Computed values

wurtzite AlN with Mg on 16.7% of the cation sites and Hf on 16.7% of the cation sites, (0001) film at -2% biaxial strain, one quasi-random Al32Mg8Hf8N48 cell, single domain by r²SCAN+rVV10 (remark: not checked against measurements) -> elastic tensor component C11 333 GPa, elastic tensor component C12 156 GPa, elastic tensor component C13 124 GPa, elastic tensor component C33 285 GPa, elastic tensor component C44 87 GPa
amorphous InGaZnO4 of low density (4.75 g/cm³), O atom (neighbours Ga at 1.84 Å (which has 4 O), Zn at 1.98 Å (4 O), In at 2.11 Å (5 O); 3.14 Å from the defect) at an O vacancy (charge +2; the missing O was bonded to 2 In and 1 Ga; nearest metals In at 2.2 Å, Ga at 2.3 Å, Zn at 2.8 Å and In at 3.3 Å), 1 eV broadening, energy scale calibrated to ZnO's measured peak by r²SCAN with half a core hole (remark: such values missed their lab check; a learned potential made the glass; includes a lasting rearrangement of the glass) -> onset energy of the oxygen K-edge NEXAFS spectrum at the 0.25 Mb level 531.89 eV, intensity-weighted mean energy of the O K-edge absorption (528–548 eV) 538.65 eV, O K-edge XANES peak energy (peak 1 of 2) 536.5 eV, energy of the 2nd of 2 peaks in the O K-edge XANES 538.4 eV
dissociative electron ionisation of an isolated CoOF₂ molecule giving neutral CoOF, F⁺ and 2 outgoing electrons by CCSD(T)//ωB97X-D3(BJ) (remark: not checked against measurements; some of this molecule's thresholds have a large triples correction) -> 0 K thermochemical limit for the reaction 20.16 eV
low quartz (SiO₂), boron substituting for silicon paired with hydrogen in an interstitial position, charge 0, C1 symmetry, local vibrational mode: the 5th highest of 7, in a phonon gap by r2SCAN meta-GGA -> fraction of the mode's kinetic energy on an O atom 1.37 Å from the defect's B (smaller fraction of 2 such atoms) 0.05, squared amplitude of the normalized mass-weighted eigenvector on a nearby Si atom (3rd largest value among 4 such atoms) 0.05, mode kinetic energy fraction on the 4th-largest contributor of 4 nearby Si atoms 0.02
gaseous SnBr4 by PBE0-D3(BJ) -> dipole moment 0.01 D, HOMO energy level -8.89 eV, calculated ΔE_HOMO-LUMO 5.48 eV, ZPE 8.6 kJ mol⁻¹, standard molar entropy at 298 K 400 J/(mol K), harmonic vibrational frequency of the most intense IR band 281 1/cm
a Ge dangling bond (backed by two Si and one Ge) near the interface of SiO2 on relaxed Si0.5Ge0.5(001), 0.9 Å into the Si0.5Ge0.5 from interface 1, total charge 0, reaction: Ge• + HF → Ge-F + H by r²SCAN+rVV10 (remark: one path at one site in one model; the released atom ends up bonded, not free; not checked against measurements) -> ΔE‡ (forward) 1.20 eV
a shorted capacitor of wurtzite Al0.67Sc0.33N (0001) between Pt(111) electrodes, 8 cation planes thick, ordered alloy with zigzag chains of the rarer cation, fcc Pt strained to fit the film, abrupt single-domain model, with 1/3 H added for each outermost cation at its top interface, polarized away from the top interface by spin-polarized r²SCAN+rVV10 on geometries relaxed without spin (remark: the same calculation in HSE06 missed its lab check) -> n-type Schottky barrier with polarisation pointing away from the interface 2.00 eV, electron Schottky barrier height with polarization pointing toward the interface 2.17 eV, φBp at the interface where P points from the electrode into the film 1.35 eV, depth of the valence-band maximum below the electrode Fermi level (P toward the interface) 1.18 eV
the gas-phase reaction CH3CH2CH3 → CH3CHCH3 + H by r²SCAN-D4//PBE0-D3(BJ) (remark: not checked against measurements) -> ΔH_rxn at 298 K 384.6 kJ mol⁻¹
gaseous BF⁺, doublet, cation of: boron monofluoride by ωB97X-D3(BJ) -> energy of zero-point vibrations 0.105 eV, harmonic wavenumber (ωe) 1700 1/cm
wurtzite-type GaN with charge-balanced vacancy concentrations of 4.17% on the cation sublattice and 4.17% on the N sublattice, stress-free, Ga46N46 cell, single domain by HSE06 hybrid DFT (remark: not checked against measurements) -> piezoelectric modulus e33 0.56 C m⁻², piezoelectric modulus e31 -0.75 C m⁻², piezoelectric modulus e15 -0.27 C m⁻², piezoelectric modulus e31,f of a laterally clamped film -0.89 C m⁻²
amorphous Ga-Zn-O with Ga:Zn = 1:1, O atom (bonded to 1 Ga and 2 Zn at 1.84 to 2.00 Å), defect-free, quenched sample 1 by HSE06 on r²SCAN geometries (remark: such values missed their lab check; a learned potential made the glass) -> electric quadrupole coupling constant C_Q of the O-17 nucleus 5.53 MHz
bare W(110) facet, reaction C5H5* + H* → CpH (ligand's removal by adsorbed hydrogen; following CpH → C5H5* + H*), 1.13 nm² cell by transition-state theory on RPBE//r²SCAN+rVV10 (remark: not checked against measurements; the products lie above the transition state) -> decadic logarithm of the kinetic constant for passing over the barrier, k in s⁻¹, at 100 °C 1.3, decadic logarithm of the kinetic constant for passing over the barrier, k in s⁻¹, at 200 °C 3.8, decadic logarithm of the kinetic constant for passing over the barrier, k in s⁻¹, at 300 °C 5.5, decadic logarithm of the kinetic constant for passing over the barrier, k in s⁻¹, at 400 °C 6.6